First-principles data

Formula, Case, Functional, Remark, Result
(110) surface of silicon with every outermost atom terminated by a single hydrogen atom, "etch step (*Si)(*SiH)SiCl2 → the surface without it + SiCl2(g) (SiCl2 leaving; once the site has reacted with 1 HCl), computational cell spanning 1.25 nm² in the surface plane", r2SCAN+rVV10, not checked against measurements, "reaction energy (to the adsorbed products, before desorption) 1.02 eV"
amorphous SiO2 surface bearing 4.1 OH groups per nm², "reaction O-H* + Mo(NtBu)2(NMe2)2 → O-Mo(NtBu)2(NMe2)* + HNMe2 (Mo(NtBu)2(NMe2)2 = bis(tert-butylimido)bis(dimethylamido)molybdenum) at a full inhibitor layer of acetic acid (bound by AcOH + OH* → C2H3O2* + H2O; 3.4 per nm²), cell footprint 1.45 nm²", r2SCAN+rVV10, not checked against measurements; one patch of a glass that a learned potential made; the slab has a lower form, ΔE_rxn (separated reactants → adsorbed products) -0.43 eV
Si3N4(0001) (β phase) covered by NH2 at 6.0 per nm² and NH at 6.0 per nm², "etch step (*N)2(*NH)SiF + ClF3(g) → (*N)2SiF2 + *NH(ClF2) (ClF3 breaking the Si-N back bond (to *NH)), simulation cell with a 1.50 nm² cross-section parallel to the surface", r2SCAN+rVV10, not checked against measurements; other bonds change too, "energy of reaction at the most stable site found, referenced to the separated reactants 1.34 eV"
"H atom transfer from adsorbed COOH to the Si-terminated CoSi2(111) surface, leaving CO2*", -, optB88-vdW//rev-vdW-DF2, not checked against measurements, reaction energy with each species adsorbed separately -0.33 eV
the reaction N(CH3)2* → CH3NCH2* + H* on Al/Sc-terminated Al3Sc(111), -, rev-vdW-DF2, not checked against measurements, reaction energy with each species adsorbed separately -0.46 eV
reaction Rh(acac)* → Rh(CH3C(O)CC(CH3)O)* + H* on Al/Rh-terminated RhAl(110), acac: acetylacetonate, rev-vdW-DF2, this method puts whole depositions too far uphill, reaction energy with each species adsorbed separately 0.01 eV
bare Pt(111) surface, "reaction Ru(tmm)(CO)3 → Ru(tmm)(CO)2* + CO* (Ru(tmm)(CO)3 = tricarbonyl(trimethylenemethane)ruthenium) at a full inhibitor layer of butanethiol (bound by BuSH → C4H9S* + ½ H2; 5.4 per nm²), less one molecule per cell,, cell footprint 1.67 nm²", r2SCAN+rVV10, not checked against measurements, ΔE_rxn (separated reactants → adsorbed products) -0.21 eV
decomposition of the HF adsorbate to F and H adatoms on iridium (211), -, r2SCAN+rVV10//rev-vdW-DF2, not checked against measurements, reaction energy with each species adsorbed separately -1.05 eV
surface reaction SiICH2CHCH2* → SiCH2CHCH2* + I* on the Si-terminated MnP-type RhSi(011) surface (axes b < a < c), -, RPBE//rev-vdW-DF2, not checked against measurements, reaction energy with each species adsorbed separately -0.12 eV
bare Mo(110), "reaction Mo(cht)(CO)3 → Mo(cht)(CO)3* (between the inhibitors; Mo(cht)(CO)3 = tricarbonyl(cycloheptatriene)molybdenum) at a full inhibitor layer of ethanol (bound by EtOH → C2H5O* + ½ H2; 5.9 per nm²), less one molecule per cell,, 1.54 nm² cell", optB88-vdW//r2SCAN+rVV10, "not checked against measurements; the inhibitors move aside, over an unknown barrier; the reference layer relaxed to a lower form", ΔE_rxn (separated reactants → adsorbed products) -3.46 eV
reaction Ni(tmeda)Cl* + Al(C2H5)3Cl* → Ni(tmeda)(C2H5)Cl* + Al(C2H5)2Cl* on Al/Ni-terminated NiAl(110), tmeda: tetramethylethylenediamine, rev-vdW-DF2, this method puts whole depositions too far uphill, reaction energy with each species adsorbed separately 0.36 eV
amorphous Al2O3 surface bearing 7.2 OH groups per nm², "reaction [C4H9O3P]H* + Hf(NMe2)4 → [C4H9O3P]Hf(NMe2)3* + HNMe2 (Hf(NMe2)4 = tetrakis(dimethylamido)hafnium) at a full inhibitor layer of butylphosphonic acid (bound by BuPO3H2 + OH* → PC4H10O3* + H2O; 5.4 per nm²), cell footprint 1.11 nm²", optB88-vdW//r2SCAN+rVV10, "not checked against measurements; a chelated product may be lower; a product has no bond to the surface, and might desorb; one patch of a glass that a learned potential made; other bonds change too; the reference layer relaxed to a lower form; the slab has a lower form", ΔE_rxn (separated reactants → adsorbed products) -1.32 eV; E(separated products) − E(separated reactants) -0.60 eV
the reaction SiI3* → SiI2* + I* on Si-terminated C49-TiSi2(021) (axes a < c < b), -, RPBE//rev-vdW-DF2, not checked against measurements; the surface itself rearranges; an adsorbate has partly split, reaction energy with each species adsorbed separately -0.76 eV
amorphous HfO2 surface bearing 6.7 OH groups per nm², "reaction O-[C3H9Si]* + Hf(NMe2)4 → O-Hf(NMe2)3* + [C3H9Si]NMe2 (Hf(NMe2)4 = tetrakis(dimethylamido)hafnium) at a full inhibitor layer of hexamethyldisilazane (bound by SiMe3(NHSiMe3) + H* → SiC3H9* + SiC3H11N; 2.5 per nm²), less one molecule per cell,, cell footprint 1.19 nm²", rev-vdW-DF2//r2SCAN+rVV10, not checked against measurements; one patch of a glass that a learned potential made; other bonds change too, ΔE_rxn (separated reactants → adsorbed products) -1.48 eV; E(separated products) − E(separated reactants) -0.53 eV
reaction Ru(tmm)* + O* → Ru(CH2C(CH)CH2)* + OH* on Ru(10-11), tmm: trimethylenemethane, RPBE//rev-vdW-DF2, this method puts whole depositions too far uphill, reaction energy with each species adsorbed separately 0.47 eV
"Cl atom transfer from adsorbed Al(C2H5)Cl2 to the Al-terminated RuAl(100) surface, leaving Al(C2H5)Cl*", -, rev-vdW-DF2, this method puts whole depositions too far uphill, reaction energy with each species adsorbed separately 0.50 eV
bare W(110) surface, "reaction MoCl5 → MoCl4* + Cl* at a full inhibitor layer of trimethoxy(propyl)silane (bound by Si(nPr)(OMe)3 → SiC5H13O2* + CH2O* + ½ H2; 2.0 per nm²), cell footprint 1.48 nm²", r2SCAN+rVV10, not checked against measurements; the reference layer relaxed to a lower form, ΔE_rxn (separated reactants → adsorbed products) -2.20 eV
amorphous HfSiO4, "reaction Si-O + H2O → Si-OH + H-O of one molecule with one Si-O bond, at one 1.62 Å bond picked as typical, with the attacked Si bonded to 4 O, and the leaving O to 2 Si at an angle of 133° to the bond", PBE0-D3(BJ) on r2SCAN+rVV10 geometries, the same calculation in r2SCAN+rVV10 missed its lab check on reaction energies; a learned potential made the glass; other bonds change too; the search is unsure in glasses with a metal, reaction energy relative to the gas-phase molecule and the pristine glass (negative = exothermic) 0.35 eV
"loss of one Cl atom from adsorbed WOCl4 to the surface, forming WOCl3* and Cl*, on Si-terminated WSi2(112) in the tetragonal phase", -, optB88-vdW//rev-vdW-DF2, this method puts whole depositions too far uphill; the surface itself rearranges, reaction energy with each species adsorbed separately -1.09 eV
surface reaction HI(ads) → H(ads) + I(ads) on Co/Si-terminated CoSi(100), -, RPBE//rev-vdW-DF2, not checked against measurements, reaction energy with each species adsorbed separately -1.01 eV
the reaction Ti(CH3CH(CH3)O)(NH)* → Ti(NH)* + CH3CH(CH3)O* on N/Ti-terminated TiN(100), -, rev-vdW-DF2, this method puts whole depositions too far uphill, reaction energy with each species adsorbed separately 1.61 eV
"amorphous WO3 slab with a surface OH density of 4.1 per nm², modeling the native oxide on tungsten", "reaction O-H* + Ru(tmm)(CO)3 → O-Ru(CO)3(tmm·H)* (Ru(tmm)(CO)3 = tricarbonyl(trimethylenemethane)ruthenium) at a full inhibitor layer of (dimethylamino)trimethylsilane (bound by SiMe3(NMe2) + H* → SiC3H9* + C2H7N; 2.7 per nm²), cell footprint 1.46 nm²", optB88-vdW//r2SCAN+rVV10, not checked against measurements; one patch of a glass that a learned potential made, ΔE_rxn (separated reactants → adsorbed products) 2.11 eV
reaction Ta(N(CH3)2)(NH2)* → Ta(N(CH3)2)* + NH2* on N-terminated ε-TaN(10-11), -, RPBE//rev-vdW-DF2, this method puts whole depositions too far uphill, reaction energy with each species adsorbed separately -0.40 eV
the reaction CH3CHC* → CH2CHC* + H* on Al-terminated Al3Ti(110), -, RPBE//rev-vdW-DF2, not checked against measurements, reaction energy with each species adsorbed separately 0.47 eV
H dissociation step AlH(N(CH3)3)(ad) → Al(N(CH3)3)(ad) + H(ad) on the Al/Co-terminated CoAl(110) slab, -, RPBE//rev-vdW-DF2, this method puts whole depositions too far uphill, reaction energy with each species adsorbed separately -0.27 eV
(111) surface of copper carrying 4.6 F per nm² on the terrace, "etch step *CuF + *F → CuF2(g) (the Cu is an adatom, and takes F from the terrace), simulation cell with a 0.88 nm² cross-section parallel to the surface", r2SCAN+rVV10, not checked against measurements; the open-shell product is less sure, energy change of reaction through to fully separated products 2.71 eV; ΔE_des of the gaseous product 3.13 eV
CH3NCH* ⟶ CH2NCH* + H* at the Si-terminated (011) facet of IrSi (lattice constants b < a < c), -, optB88-vdW//rev-vdW-DF2, not checked against measurements, reaction energy with each species adsorbed separately 0.77 eV
"H atom transfer from adsorbed CH2OH to the Si-terminated NbSi2(10-12) surface, leaving HCHO*", -, RPBE//rev-vdW-DF2, not checked against measurements; the surface itself rearranges, reaction energy with each species adsorbed separately -0.50 eV
reaction Ni(acac)* → Ni(CH3C(O)CHC(CH2)O)* + H* on Si-terminated NiSi2(111), acac: acetylacetonate, r2SCAN+rVV10//rev-vdW-DF2, this method puts whole depositions too far uphill, reaction energy with each species adsorbed separately -0.12 eV
elementary step SiClN(CH3)2* → N(CH3)2* + SiCl* over silicon-terminated ZrSi2(021) indexed with c < a < b, -, RPBE//rev-vdW-DF2, not checked against measurements, reaction energy with each species adsorbed separately -0.82 eV
reaction chain-C6* → CCCC* + C2* on Si-terminated tetragonal MoSi2(112), chain-C6: a chain of bare carbon atoms, RPBE//rev-vdW-DF2, not checked against measurements, reaction energy with each species adsorbed separately 1.10 eV
reaction Mo((CH3)3CN)(NH3)* → Mo((CH3)3CNH)(NH2)* on Mo/N-terminated β-Mo2N(001), -, r2SCAN+rVV10//rev-vdW-DF2, this method puts whole depositions too far uphill; the program warned about an electronic state, reaction energy with each species adsorbed separately -0.98 eV